{"formula": "H_fcc/Ru(0001) at θ_H = 1", "case": "surface Ru atom (bonded to 4 H and 9 Ru; 0.1 Å above the adsorbate-free surface's top heavy atom) beside reacted Cl2 (split into 2 × Cl (on Ru)), at a coverage of 0.99/nm²", "xc": "PBEsol ΔSCF on r2SCAN+rVV10 geometries", "remark": "other products may be lower", "core-level Ru 3d5/2 binding energy (from the Fermi level, calibrated to one measured line) [eV]": 279.90, "core-level Ru 3d5/2 binding-energy shift (relative to the substrate's own line) [eV]": -0.09}
{"formula": "alpha-tin monoxide", "sg": "No. 129", "case": "missing Sn atom neighboring interstitial H, charge -1, atom: O with 1 H at 0.97 Å and 3 Sn at 2.29 to 2.34 Å, 1.0 Å from the defect", "xc": "HSE06 ΔSCF on r2SCAN geometries", "remark": "such values missed their lab check", "core-level O 1s binding-energy shift (relative to the perfect crystal) [eV]": 1.34}
{"formula": "(001) face of silicon (2×1 structure, rest of the surface covered with H)", "case": "band of the antisymmetric deformation of CH3 bonded to Si (2 modes per cell) at the reacting site after the step SiH3CH3(g) → SiH2CH3* + H* (at the two atoms of one dimer (bare Ge and bare Ge)), lateral cell size 2.4 nm²", "xc": "r2SCAN+rVV10", "remark": "the product may have lower forms", "harmonic wavenumber (intensity-weighted mean) [cm-1]": 1436, "harmonic wavenumber with D in place of H [cm-1]": 1036}
{"formula": "InGaZnO₄ with an amorphous structure", "case": "O atom (bonded to 1 In and 2 Ga; 2.57 Å from the defect) at interstitial H (charge -1; as H on metal; nearest metals Zn at 1.7 Å, Ga at 1.9 Å, In at 3.0 Å, In at 3.3 Å and Zn at 3.4 Å)", "xc": "DFT-r2SCAN", "remark": "not checked against measurements; a learned potential made the glass; usually not the lowest form at this charge; without the cell's charged background, about 0.2 eV higher per unit of positive charge; with the core hole its sign may differ", "initial-state O 1s binding-energy shift (relative to its element's mean in the defect-free film) [eV]": -0.07, "initial-state O 1s binding-energy shift (relative to the same atom without the defect) [eV]": -0.36}
{"formula": "gas-phase reaction Sc(NCO)3 → Sc(NCO)2 + NCO", "xc": "a collision-limit estimate on CCSD(T)//PBE0-D3(BJ)", "remark": "not checked against measurements", "log10 of an upper bound on the high-pressure rate constant in s⁻¹ (200 °C)": -38.6, "log10 of an upper bound on the high-pressure rate constant in s⁻¹ (300 °C)": -28.5, "log10 of an upper bound on the high-pressure rate constant in s⁻¹ (400 °C)": -21.5}
{"formula": "Bi adatom on a freestanding 2H-MoSe₂ monolayer", "xc": "rev-vdW-DF2", "remark": "not checked against measurements", "binding energy of the free neutral atom to the sheet (positive if bound) [eV]": 0.41}
{"formula": "surface reaction CHCCHCHCCH_ads → CHCCHCHCC_ads + H_ads on single-crystal Mo(111)", "xc": "harmonic transition-state theory on optB88-vdW//rev-vdW-DF2", "remark": "the same calculation in rev-vdW-DF2 missed its lab check on barriers", "log10 of the forward rate constant in s⁻¹ (200 °C)": 8.0, "log10 of the forward rate constant in s⁻¹ (300 °C)": 8.9, "log10 of the forward rate constant in s⁻¹ (400 °C)": 9.6, "log10 of the backward rate constant in s⁻¹ (300 °C, per site at unit coverages)": 5.5, "log10 of the reaction probability per collision from the gas (300 °C)": 0.0}
{"formula": "amorphous HfO₂ with 6.7×10¹⁴ OH/cm²", "case": "reaction Hf(NEtMe)4 → HfC12H32N4(H)* (in which the surface's O-H bond parts, with what it took from the surface in brackets; Hf(NEtMe)4 = tetrakis(ethylmethylamido)hafnium) at a full inhibitor layer of bis(dimethylamino)dimethylsilane (bound by SiMe2(NMe2)2 + H* → SiC4H12N* + C2H7N; 1.7 per nm²), less one molecule per cell,, 10 Pa gas pressure, 1.19 nm² cell", "xc": "transition-state theory on HSE06-D3(BJ)//r2SCAN+rVV10", "remark": "not checked against measurements; a product has no bond to the surface, and might desorb; crowded by its periodic images; one patch of a glass that a learned potential made; the product can fall back, so it assumes a further step that takes 1 s; with estimated vibrations", "log10 of the net rate per site in s⁻¹, ignoring competing reactions (150 °C)": -3.3, "log10 of the net rate per site in s⁻¹, ignoring competing reactions (250 °C)": -4.1, "log10 of the net rate per site in s⁻¹, ignoring competing reactions (350 °C)": -6.6}
{"formula": "O-terminated TiN(111) with 1 ML O on the sites of the next N layer and H on 1/3 of the O atoms", "case": "reaction OH* + EtOH → OEt* + H2O (EtOH = ethanol), lateral cell area: 0.93 nm²", "xc": "r2SCAN+rVV10", "Bader charge of the reacting H atom at the transition state [e]": 0.65}
{"formula": "OH-terminated α-cristobalite SiO₂(101) bearing 4.9 single Si–OH groups per square nanometer", "case": "O atom (in C6H18N3O3Sn; bonded to H and O; donating an H bond to O) of the adsorbed product of the step O-Sn(NMe2)3* + O3 → O-Sn(NMe2)2(NMeCH2-OOOH)* (earlier: Sn(NMe2)4 binds at O-H and loses NMe2 as HNMe2), at a coverage of 0.61/nm²", "xc": "r2SCAN ΔSCF on r2SCAN+rVV10 geometries", "remark": "not checked against measurements; the product may have lower forms", "initial-state part of the O 1s shift (relative to O bonded to O in gaseous O3) [eV]": -1.00}
{"formula": "the gas-phase reaction SiHMe(OEt)2 + NH3 → SiMe(NH2)(OEt)2 + H2", "xc": "transition-state theory on ωB97M-V//PBE0-D3(BJ)", "remark": "not checked against measurements; the barrier from the reactants' complex may be much higher", "log10 of the rate per molecule in s⁻¹ under 100 Pa of the co-reactant (200 °C)": -14.7, "log10 of the rate per molecule in s⁻¹ under 100 Pa of the co-reactant (300 °C)": -11.8, "log10 of the rate per molecule in s⁻¹ under 100 Pa of the co-reactant (400 °C)": -9.7}
{"formula": "reaction 1/2 [RhCl(CO)2]2(g) + O2(g) → Rh(s) + 2 CO2(g) + 1/2 Cl2(g)", "xc": "r2SCAN+rVV10//rev-vdW-DF2", "remark": "this method missed its lab check, putting depositions too far uphill", "electronic reaction energy [eV]": -3.75, "reaction free energy with each gas at 1 bar (200 °C) [eV]": -4.17, "reaction free energy with each gas at 1 bar (300 °C) [eV]": -4.26, "reaction free energy with each gas at 1 bar (400 °C) [eV]": -4.34}
{"formula": "a bilayer of α-In2Se3 (fourfold side down) in AbBcA BaAcB stacking", "case": "sites lettered from the bottom, anions in capitals", "xc": "optB86b-vdW", "remark": "not checked against measurements; rough, as the gap is nearly or fully closed; a layer's own planes slip at some shifts, so it may keep its form only by symmetry", "electrostatic potential step (vacuum above minus below) [mV]": -1914.3, "interlayer shear mode of rigid layers [cm-1]": 12.5, "interlayer breathing mode of rigid layers [cm-1]": 21.9}
{"formula": "B4 zinc oxide", "case": "N on the O site neighboring a missing Zn atom, charge 0, spin 1/2, about C1 symmetry, nucleus: O with 4 Zn at 1.96 to 2.02 Å, 3.0 Å from the atom with the most spin", "xc": "DD-PBE0 on HSE06 geometries", "remark": "this charge is never the stable one", "isotropic ¹⁷O hyperfine coupling a [MHz]": -13.3, "axial ¹⁷O hyperfine coupling b (A∥ = a + 2b) [MHz]": -3.14, "quadrupole coupling eQVzz/h of ¹⁷O [MHz]": -0.41, "net spin on the atom (in its Voronoi cell) [electrons]": 0.018}
{"formula": "alpha-gallium nitride", "case": "interstitial Cu, defect charge of +1", "xc": "DFT-r2SCAN", "remark": "such values missed their lab check", "initial-state N 1s binding-energy shift from the perfect crystal (mean over 3 atoms 2.0 Å from the defect's centre) [eV]": 0.79, "initial-state N 1s binding-energy shift from the perfect crystal (mean over 3 atoms 2.7 Å from the defect's centre) [eV]": 0.49, "initial-state N 1s binding-energy shift from the perfect crystal (mean over 3 atoms 3.7 Å from the defect's centre) [eV]": 0.43}
{"formula": "reaction Al(N(CH3)2)(iPr-amd)* → Al(N(CH3)2)* + iPr-amd* on Al/Ni-terminated NiAl(110)", "case": "iPr-amd: N,N'-diisopropylacetamidinate", "xc": "r2SCAN+rVV10//rev-vdW-DF2", "remark": "this method puts whole depositions too far uphill", "reaction energy (each species adsorbed separately) [eV]": 1.01}
{"formula": "TaCl₅ on clean CoSi₂(111) with a Si-Co-Si trilayer termination", "case": "molecular adsorption, coverage 0.91 nm⁻²", "xc": "r2SCAN+rVV10", "remark": "not checked against measurements; at best metastable, as a reacted form is lower in r2SCAN+rVV10", "adsorption energy (negative if bound) [eV]": -1.51}
{"formula": "a-Ga-Zn-O (cation ratio Ga:Zn = 1:1)", "case": "O atom (neighbours Ga at 1.84 Å (which has 4 O), Zn at 1.92 Å (4 O), Zn at 2.10 Å (4 O), Zn at 2.21 Å (4 O); 2.52 Å from the defect) at interstitial H (charge -1; as H on metal; nearest metals Zn at 1.7 Å, Zn at 1.8 Å, Ga at 2.5 Å, Zn at 3.1 Å and Ga at 3.3 Å)", "xc": "HSE06 on r2SCAN geometries", "remark": "such values missed their lab check; a learned potential made the glass; usually not the lowest form at this charge", "quadrupole coupling C_Q of ¹⁷O [MHz]": -4.40, "field-gradient asymmetry η": 0.24}
{"formula": "Heusler Ni₂TaGa", "case": "r2SCAN lattice parameters and atomic positions", "xc": "r2SCAN + Boltzmann transport with a constant mean free path", "remark": "not checked against measurements; the lattice has imaginary phonons at 295 K in one or more functionals", "transverse orbital magnetoresistance Δρ/ρ (averaged over three axes, with field times mean free path at 100 T nm) [%]": 0.56, "transverse orbital magnetoresistance Δρ/ρ (averaged over three axes, with field times mean free path at 1000 T nm) [%]": 34, "longitudinal orbital magnetoresistance Δρ/ρ (averaged over three axes, with field times mean free path at 100 T nm) [%]": 0.18, "longitudinal orbital magnetoresistance Δρ/ρ (averaged over three axes, with field times mean free path at 1000 T nm) [%]": 3.5}
{"formula": "all-amorphous HfO₂-on-InGa₃Zn₂O₈ stack", "case": "model's 2 Hf atoms bonded to eight O in the amorphous HfO2 in a stack", "xc": "PBEsol on HSE06 geometries", "remark": "atoms' shifts narrowly missed their lab check; one small model of the interface; the frozen core made Hf's shifts 21% too large in test molecules", "mean initial-state Hf 4f binding-energy shift (relative to the mean line inside the amorphous HfO2) [eV]": 0.00, "lowest initial-state Hf 4f binding-energy shift (relative to the mean line inside the amorphous HfO2) [eV]": -0.17, "highest initial-state Hf 4f binding-energy shift (relative to the mean line inside the amorphous HfO2) [eV]": 0.16}
{"formula": "rhombohedral LaAlO3", "sg": "R-3c", "case": "N migration by the vacancy mechanism, path: the lowest for long-range travel, on O's site, paired with a vacancy of O, charge +1", "xc": "DFT-r2SCAN", "remark": "rough, as the host's stress is far from linear; a rival form or path lies close; an unconfirmed saddle; it may have changed its form; not checked against measurements", "migration barrier at +1% strain under uniaxial stress along [100] in the most favourable orientation [eV]": 1.242}
{"formula": "gaseous SnMe3(GeH3)", "xc": "PBE0-D3(BJ)", "dipole moment [D]": 1.14, "HOMO energy [eV]": -7.24, "calculated HOMO-LUMO gap [eV]": 6.78, "zero-point energy [kJ/mol]": 343.6, "standard entropy at 298 K [J/(mol K)]": 442, "harmonic wavenumber of the strongest infrared band [cm-1]": 765}
{"formula": "H₃PO₄-induced splitting of Ge(OH)₃-OGe(OH)₃ (GeO₂ model cluster) at its Ge–O bond under aqueous conditions", "case": "associative attack at 1 molar etchant, with 3 more water molecules included explicitly", "xc": "PBE0-D3(BJ)/SMD//B3LYP-D4", "remark": "this method missed its lab check", "Gibbs energy of the reactant complex relative to the separated reactants (25 °C) [kJ/mol]": -3.6, "Gibbs energy of the first transition state relative to the separated reactants (Ge-O forms, 25 °C) [kJ/mol]": 19.5, "Gibbs energy of the intermediate relative to the separated reactants (adduct, 25 °C) [kJ/mol]": 14.9, "Gibbs energy of the second transition state relative to the separated reactants (Ge-O breaks and H transfer, 25 °C) [kJ/mol]": 30.2, "Gibbs energy of the product complex relative to the separated reactants (25 °C) [kJ/mol]": 6.0}
{"formula": "clean C54-TiSi₂(001)", "case": "MoO2Cl2 adsorbed on a full inhibitor layer of aniline (bound by aniline → C6H6N* + H*; 4.5 per nm²), lateral cell area: 1.57 nm²", "xc": "r2SCAN+rVV10", "remark": "it binds more strongly between the inhibitors; the slab has a lower form", "shortest distance from the molecule's Mo to an inhibitor's H [Å]": 3.20, "height of the precursor's Mo above the undisturbed layer's top heavy atom [Å]": 3.0, "net Bader charge of the adsorbed molecule [e]": -0.22}